Computed values

Formula  Space group  System  Method  Result  measured
wurtzite InN  P63mc  Ti substituting for In, 1 in 18  PET-OMat-S (machine-learned potential)  substitution energy -3.1 eV  -
HfWC  P3m1  (11-20) surface, 4.6 Å film  DFT-PBEsol  vacuum work function 3.6 eV  -
alpha-Sn  Fd-3m, no. 227  -  DFT-PBE  Poisson's ratio from the Hill-averaged bulk and shear moduli 0.261; longitudinal sound speed in the polycrystalline material 3.419 km/s; polycrystalline shear wave velocity 1.944 km/s; Debye temperature from elastic constants 193.3 K  Debye temperature = 210 K (gray, calorimetric, low-temperature limit); Sn (I41/amd): longitudinal speed of sound = 3.32 km/s (293 K, isotropic solid), transverse speed of sound = 1.67 km/s (293 K, isotropic solid); Sn (tetragonal, I41/amd): Poisson's ratio = 0.33 (298 K)
Ca2Ni6P5  I4/mmm, no. 139  P-site As (site 1 of 3), As doping level: 20%  PW91  DOS within ~0.4 eV of E_F 0.572 states/eV per atom  -